First-principles data

## the reaction cyclo[C(CH3)(SiCl3)CHCHCHCH]* → cyclo[C(CH3)(SiCl2)CHCHCHCH]* + Cl* on Si-terminated HfSi(210) (axes b < c < a)
harmonic transition-state theory on rev-vdW-DF2 results
remark: this method missed its lab check on barriers
log10 of the forward rate constant in s⁻¹ (200 °C): 5.1
log10 of the forward rate constant in s⁻¹ (300 °C): 6.5
log10 of the forward rate constant in s⁻¹ (400 °C): 7.5
log10 of the backward rate constant in s⁻¹ (300 °C, per site at unit coverages): -11.4
log10 of the reaction probability per collision from the gas (300 °C): -1.9

## CHC(CF3)(O)O* → CHC(CF3)O* + O* on Ir(100)
harmonic transition-state theory on optB88-vdW//rev-vdW-DF2 results
remark: the same calculation in rev-vdW-DF2 missed its lab check on barriers; the barrier may be too low, as DFT didn't follow the whole path
log10 of the forward rate constant in s⁻¹ (200 °C): 12.0
log10 of the forward rate constant in s⁻¹ (300 °C): 12.3
log10 of the forward rate constant in s⁻¹ (400 °C): 12.4
log10 of the backward rate constant in s⁻¹ (300 °C, per site at unit coverages): 6.0

## the reaction CH3CH2OH* → CH3CHOH* + H* on Ru(0001) precovered with 3.1 Me-amd per nm², 1.59 nm² cell, Me-amd: N,N'-dimethylacetamidinate
harmonic transition-state theory on rev-vdW-DF2 results
remark: this method missed its lab check on clean surfaces' barriers
log10 of the forward rate constant in s⁻¹ (200 °C): 2.3
log10 of the forward rate constant in s⁻¹ (300 °C): 4.0
log10 of the forward rate constant in s⁻¹ (400 °C): 5.2
log10 of the backward rate constant in s⁻¹ (300 °C, per site at unit coverages): 7.7
log10 of the reaction probability per collision from the gas (300 °C, if the layer doesn't block it): -8.7

## reaction MoCp2Cl2* → MoCp2Cl* + Cl* on Mo(110) precovered with 24.0 B per nm², simulation cell of 1.75 nm² in the surface plane
harmonic transition-state theory on RPBE//rev-vdW-DF2 results
remark: the search may have missed a lower arrangement of the layer; may be too fast, as any rise to the separated fragments isn't counted
log10 of the forward rate constant in s⁻¹ (200 °C): 12.4
log10 of the forward rate constant in s⁻¹ (300 °C): 12.6
log10 of the forward rate constant in s⁻¹ (400 °C): 12.7
log10 of the reaction probability per collision from the gas (300 °C): -0.7

## breakup of surface-bound SiICH3 into surface-bound SiCH3 and I fragments on (021)-oriented, Si-terminated C49 TiSi2 (crystal axes chosen so that a < c < b)
harmonic transition-state theory on RPBE//rev-vdW-DF2 results
remark: only an estimate, as no saddle converged
log10 of the forward rate constant in s⁻¹ (200 °C): 8.5
log10 of the forward rate constant in s⁻¹ (300 °C): 9.2
log10 of the forward rate constant in s⁻¹ (400 °C): 9.8
log10 of the backward rate constant in s⁻¹ (300 °C, per site at unit coverages): 3.5

## step in which adsorbed cyclo[CH(CH3)CH2CH2CH2CH2] gives up H to the Al-terminated ZrAl3(110) surface of the D0_23 phase, leaving cyclo[C(CH3)CH2CH2CH2CH2]*
harmonic transition-state theory on rev-vdW-DF2 results
remark: this method missed its lab check on barriers
log10 of the forward rate constant in s⁻¹ (200 °C): -1.3
log10 of the forward rate constant in s⁻¹ (300 °C): 1.0
log10 of the forward rate constant in s⁻¹ (400 °C): 2.7
log10 of the backward rate constant in s⁻¹ (300 °C, per site at unit coverages): 3.0
log10 of the reaction probability per collision from the gas (300 °C): -11.0

## CCHCHC(a) → CHCHC(a) + C(a) on the rhodium (100) surface
harmonic transition-state theory on optB88-vdW//rev-vdW-DF2 results
remark: the same calculation in rev-vdW-DF2 missed its lab check on barriers
log10 of the forward rate constant in s⁻¹ (200 °C): -0.9
log10 of the forward rate constant in s⁻¹ (300 °C): 1.6
log10 of the forward rate constant in s⁻¹ (400 °C): 3.3
log10 of the backward rate constant in s⁻¹ (300 °C, per site at unit coverages): 1.8

## cleavage of SiH3N(CH3)2* into SiH2N(CH3)2* + H* on a CoSi2(111) slab terminated by Si and pre-covered by 0.7 iPr-dad per nm², 1.49 nm² cell, iPr-dad: 1,4-diisopropyl-1,4-diazabutadiene
harmonic transition-state theory on RPBE//rev-vdW-DF2 results
remark: it may split as it lands; the saddle is mainly another motion than the bond's breaking; may be too fast, as any rise to the separated fragments isn't counted; the reactant is unbound in this method, so this means little
log10 of the forward rate constant in s⁻¹ (200 °C): 7.8
log10 of the forward rate constant in s⁻¹ (300 °C): 8.6
log10 of the forward rate constant in s⁻¹ (400 °C): 9.2

## the reaction Si3H8* → SiH3SiHSiH3* + H* on Si-terminated tetragonal MoSi2(112) precovered with 4.0 N(CH3)2 per nm², 1.24 nm² cell
harmonic transition-state theory on r²SCAN+rVV10//rev-vdW-DF2 results
remark: the same calculation in rev-vdW-DF2 missed its lab check on clean surfaces' barriers
log10 of the forward rate constant in s⁻¹ (200 °C): -0.1
log10 of the forward rate constant in s⁻¹ (300 °C): 1.9
log10 of the forward rate constant in s⁻¹ (400 °C): 3.3
log10 of the backward rate constant in s⁻¹ (300 °C, per site at unit coverages): 2.8
log10 of the reaction probability per collision from the gas (300 °C, if the layer doesn't block it): -11.1

## the reaction SiFI3* → SiFI2* + I* on Si-terminated ZrSi2(021) (axes c < a < b)
harmonic transition-state theory on RPBE//rev-vdW-DF2 results
remark: the saddle is mainly another motion than the bond's breaking; the reactant is unbound in this method, so this means little
log10 of the forward rate constant in s⁻¹ (200 °C): 10.9
log10 of the forward rate constant in s⁻¹ (300 °C): 11.1
log10 of the forward rate constant in s⁻¹ (400 °C): 11.3

## NiCl2* + H* → NiCl* + HCl* step on the (110) surface of NiAl, Al/Ni-terminated and precovered with 12.8 H per nm², simulation cell of 0.94 nm² in the surface plane
harmonic transition-state theory on rev-vdW-DF2 results
remark: this method missed its lab check on clean surfaces' barriers; the layer rearranges into a higher form than its reference, and a lower one may exist
log10 of the forward rate constant in s⁻¹ (200 °C, per site at unit coverages): 3.6
log10 of the forward rate constant in s⁻¹ (300 °C, per site at unit coverages): 5.6
log10 of the forward rate constant in s⁻¹ (400 °C, per site at unit coverages): 6.9
log10 of the backward rate constant in s⁻¹ (300 °C, per site at unit coverages): 10.8

## the reaction SiBrI2* → SiBrI* + I* on Sc/Si-terminated ScSi(010) (axes c < a < b)
harmonic transition-state theory on optB88-vdW//rev-vdW-DF2 results
remark: the same calculation in rev-vdW-DF2 missed its lab check on barriers; further bonds break past the saddle
log10 of the forward rate constant in s⁻¹ (200 °C): 12.1
log10 of the forward rate constant in s⁻¹ (300 °C): 12.2
log10 of the forward rate constant in s⁻¹ (400 °C): 12.2
log10 of the backward rate constant in s⁻¹ (300 °C, per site at unit coverages): 3.0

## reaction Ni(CH2CHCH2)(Cp)* → Ni(cyclo[CCHCHCHCH])(CH2CHCH2)* + H* on Ni-terminated δ-Ni2Si(100) (axes b < a < c)
harmonic transition-state theory on rev-vdW-DF2 results
remark: this method missed its lab check on barriers; an adsorbate's ring lies on the surface, and has nearly left its metal; close to its periodic image, so may depend on the cell's size; the barrier may be too low, as DFT didn't follow the whole path
log10 of the forward rate constant in s⁻¹ (200 °C): -0.5
log10 of the forward rate constant in s⁻¹ (300 °C): 1.9
log10 of the forward rate constant in s⁻¹ (400 °C): 3.6
log10 of the backward rate constant in s⁻¹ (300 °C, per site at unit coverages): 1.6

## the reaction Al(CH3CH(CH2)CH3)* + H* → Al* + CH3CH(CH3)CH3* on Al-terminated Ni2Al3(10-11)
harmonic transition-state theory on r²SCAN+rVV10//rev-vdW-DF2 results
remark: the same calculation in rev-vdW-DF2 missed its lab check on barriers
log10 of the forward rate constant in s⁻¹ (200 °C, per site at unit coverages): -7.2
log10 of the forward rate constant in s⁻¹ (300 °C, per site at unit coverages): -3.7
log10 of the forward rate constant in s⁻¹ (400 °C, per site at unit coverages): -1.2
log10 of the backward rate constant in s⁻¹ (300 °C, per site at unit coverages): -1.5

## the reaction Ni(CH2CHCH2)(Cp)* → Ni(CH2CHCH2)* + (Cp)* on Si-terminated NiSi2(111) precovered with 7.8 Cl per nm², 1.15 nm² cell
harmonic transition-state theory on optB88-vdW//rev-vdW-DF2 results
remark: the same calculation in rev-vdW-DF2 missed its lab check on clean surfaces' barriers; the surface itself rearranges; the layer rearranges into a higher form than its reference, and a lower one may exist; DFT didn't follow the whole path; may be too fast, as any rise to the separated fragments isn't counted
log10 of the forward rate constant in s⁻¹ (200 °C): -15.6
log10 of the forward rate constant in s⁻¹ (300 °C): -10.8
log10 of the forward rate constant in s⁻¹ (400 °C): -7.4
log10 of the reaction probability per collision from the gas (300 °C, if the layer doesn't block it): -20.8

## Al(CH3CH(CH2)CH3)(EtCp)(ads) → Al(EtCp)(ads) + CH3CH(CH2)CH3(ads) on RuAl(110) (mixed Al/Ru termination)
harmonic transition-state theory on RPBE//rev-vdW-DF2 results
remark: an adsorbate's ring lies on the surface, and has nearly left its metal
log10 of the forward rate constant in s⁻¹ (200 °C): 5.4
log10 of the forward rate constant in s⁻¹ (300 °C): 6.6
log10 of the forward rate constant in s⁻¹ (400 °C): 7.4

## surface reaction CH3CH(CH3)NCH2_ads → CH3CH(CH3)NCH_ads + H_ads on NiSi(010) terminated by both Ni and Si atoms (axis convention b < a < c)
harmonic transition-state theory on rev-vdW-DF2 results
remark: this method missed its lab check on barriers
log10 of the forward rate constant in s⁻¹ (200 °C): 3.9
log10 of the forward rate constant in s⁻¹ (300 °C): 5.5
log10 of the forward rate constant in s⁻¹ (400 °C): 6.7
log10 of the backward rate constant in s⁻¹ (300 °C, per site at unit coverages): 6.3
log10 of the reaction probability per collision from the gas (300 °C): 0.0

## the reaction SiH3Cl* → SiH2Cl* + H* on Ru/Si-terminated CsCl-type RuSi(110) precovered with 14.4 Si per nm², 0.97 nm² cell
harmonic transition-state theory on optB88-vdW//rev-vdW-DF2 results
remark: the same calculation in rev-vdW-DF2 missed its lab check on clean surfaces' barriers
log10 of the forward rate constant in s⁻¹ (200 °C): 3.5
log10 of the forward rate constant in s⁻¹ (300 °C): 4.9
log10 of the forward rate constant in s⁻¹ (400 °C): 5.9
log10 of the reaction probability per collision from the gas (300 °C): -7.0

## reaction Ti(HN(CH3)2)(N(CH3)2)2Cp(NH)* → Ti(N(CH3)2)2Cp(NH)* + HN(CH3)2* on N/Ti-terminated TiN(100)
harmonic transition-state theory on RPBE//rev-vdW-DF2 results
remark: only an estimate, as no saddle converged
log10 of the forward rate constant in s⁻¹ (200 °C): 13.0
log10 of the forward rate constant in s⁻¹ (300 °C): 13.1
log10 of the forward rate constant in s⁻¹ (400 °C): 13.1
log10 of the backward rate constant in s⁻¹ (300 °C, per site at unit coverages): 8.2

## the reaction SiCHCH2* → CH2CH* + Si* on Al/Cu-terminated η2-CuAl(001) (axes b < c < a)
harmonic transition-state theory on rev-vdW-DF2 results
remark: this method missed its lab check on barriers
log10 of the forward rate constant in s⁻¹ (200 °C): 7.5
log10 of the forward rate constant in s⁻¹ (300 °C): 8.5
log10 of the forward rate constant in s⁻¹ (400 °C): 9.2
log10 of the backward rate constant in s⁻¹ (300 °C, per site at unit coverages): 6.7

## reaction of adsorbed WCl6 with adsorbed BH2 to form adsorbed WCl5 and BH2Cl on W(110)
harmonic transition-state theory on optB88-vdW//rev-vdW-DF2 results
remark: the same calculation in rev-vdW-DF2 missed its lab check on barriers; only an estimate, as no saddle converged; further bonds break past the saddle
log10 of the forward rate constant in s⁻¹ (200 °C, per site at unit coverages): 12.5
log10 of the forward rate constant in s⁻¹ (300 °C, per site at unit coverages): 12.5
log10 of the forward rate constant in s⁻¹ (400 °C, per site at unit coverages): 12.5
log10 of the backward rate constant in s⁻¹ (300 °C, per site at unit coverages): -11.5

## reaction ScCp2Cl* → ScCpCl* + (Cp)* on Al/Sc-terminated Al3Sc(111) precovered with 10.3 Sc per nm², simulation cell of 2.03 nm² in the surface plane
harmonic transition-state theory on RPBE//rev-vdW-DF2 results
remark: the program warned about an electronic state; an adsorbed state may be short-lived; it may split as it lands; DFT didn't follow the whole path; may be too fast, as any rise to the separated fragments isn't counted
log10 of the forward rate constant in s⁻¹ (200 °C): 7.1
log10 of the forward rate constant in s⁻¹ (300 °C): 8.1
log10 of the forward rate constant in s⁻¹ (400 °C): 8.9

## reaction Hf(HN(CH3)2)(N(CH3)2)3(NH)* → Hf(N(CH3)2)3(NH)* + HN(CH3)2* on Hf/N-terminated HfN(100)
harmonic transition-state theory on rev-vdW-DF2 results
remark: this method missed its lab check on barriers; no saddle was found on the path
log10 of the forward rate constant in s⁻¹ (200 °C): 7.2
log10 of the forward rate constant in s⁻¹ (300 °C): 8.4
log10 of the forward rate constant in s⁻¹ (400 °C): 9.2
log10 of the backward rate constant in s⁻¹ (300 °C, per site at unit coverages): 2.0

## reaction Al(acac)Cl2* → Al(acac)Cl* + Cl* on Al/Cu-terminated θ-CuAl2(101), acac: acetylacetonate
harmonic transition-state theory on RPBE//rev-vdW-DF2 results
remark: no saddle, as the path falls straight to the products; the reactant is unbound in this method, so this means little
log10 of the forward rate constant in s⁻¹ (200 °C): 12.4
log10 of the forward rate constant in s⁻¹ (300 °C): 12.4
log10 of the forward rate constant in s⁻¹ (400 °C): 12.4

## reaction Nb(CH3)3Cl2* + H* → Nb(CH3)3Cl* + HCl* on Si-terminated NbSi2(10-12) precovered with 9.8 H per nm², simulation cell of 1.53 nm² in the surface plane
harmonic transition-state theory on RPBE//rev-vdW-DF2 results
remark: the layer rearranges into a higher form than its reference, and a lower one may exist; the barrier may be too low, as DFT didn't follow the whole path; DFT didn't follow the whole path; may be too fast, as any rise to the separated fragments isn't counted
log10 of the forward rate constant in s⁻¹ (200 °C, per site at unit coverages): -1.8
log10 of the forward rate constant in s⁻¹ (300 °C, per site at unit coverages): 0.9
log10 of the forward rate constant in s⁻¹ (400 °C, per site at unit coverages): 2.8